DFT results

At the DFT-r2SCAN level, interstitial H at the coincidence interface of Al-terminated θ-CuAl2(001) with Ta-terminated WC-type TaN(0001) (most stable site, one solute atom per 1.08 nm², matched at 3:15 surface cells, rotated by 15°, TaN strained by 0.1% and -3.7%) (remark: an idealized interface, with no sites tried inside the TaN) shows a solute-to-nearest-Ta distance for the H solute of 1.93 Å, a solute-to-nearest-Al distance for the H solute of 2.18 Å, a Bader charge of the H solute of -0.77 e and a Voronoi volume of the H solute of 9.0 Å^3.